Computed values

Crystal, Space group, Method, Remark, Result
TiMnB4, P6/mmm, r²SCAN, -, elastic constant (C11) 635 GPa; elastic constant (C12) 86.6 GPa; elastic constant (C13) 90.9 GPa; elastic constant (C33) 371 GPa; elastic constant (C44) 188 GPa
KAg2PS4, I-42m, r²SCAN, -, elastic constant (C11) 71.1 GPa; elastic constant (C12) 47.9 GPa; elastic constant (C13) 34.0 GPa; elastic constant (C33) 38.7 GPa; elastic constant (C44) 16.4 GPa; elastic constant (C66) 25.7 GPa
PtLa₄Se₂S, P2/m, r2SCAN+rVV10, -, elastic constant (C11) 107 GPa; elastic constant (C12) 48.3 GPa; elastic constant (C13) 53.1 GPa; elastic constant (C22) 123 GPa; elastic constant (C23) 59.6 GPa; elastic constant (C33) 107 GPa
Hg2SnS2Br2, P21/c, r2SCAN+rVV10, -, elastic constant (C44) 9.1 GPa; elastic constant (C55) 11.9 GPa; elastic constant (C66) 13.1 GPa; elastic constant (C15) 0.3 GPa; elastic constant (C25) 0.1 GPa; elastic constant (C35) 1.2 GPa
BiAgSBr₂, Cmcm, r2SCAN+rVV10, -, elastic constant (C44) 17.3 GPa; elastic constant (C55) 13.1 GPa; elastic constant (C66) 22.0 GPa
Y3Rh7P4, C2/m, r²SCAN, -, elastic constant (C11) 289 GPa; elastic constant (C12) 131 GPa; elastic constant (C13) 119 GPa; elastic constant (C22) 257 GPa; elastic constant (C23) 129 GPa; elastic constant (C33) 274 GPa
Ta₄ScC₄, I4/m, r²SCAN, -, elastic constant (C16) 34.5 GPa
PtCu₂F₆, C2/c, r2SCAN+rVV10, -, elastic constant (C46) -0.8 GPa
NbInBi₂O₇, Imma, r²SCAN, -, elastic constant (C11) 227 GPa; elastic constant (C12) 120 GPa; elastic constant (C13) 96.4 GPa; elastic constant (C22) 317 GPa; elastic constant (C23) 117 GPa; elastic constant (C33) 249 GPa
InAu₂Ca₈, C2/m, r²SCAN, elastically unstable, elastic constant (C44) 14.6 GPa; elastic constant (C55) 18.9 GPa; elastic constant (C66) -1.9 GPa; elastic constant (C15) -3.3 GPa; elastic constant (C25) 3.2 GPa; elastic constant (C35) 0.9 GPa
Ba3TlBr, P21/m, r2SCAN+rVV10, -, elastic constant (C46) 0.8 GPa
Al₆PtGe₂, P6̄2m, r²SCAN, -, elastic constant (C11) 145 GPa; elastic constant (C12) 98.7 GPa; elastic constant (C13) 58.0 GPa; elastic constant (C33) 134 GPa; elastic constant (C44) 35.7 GPa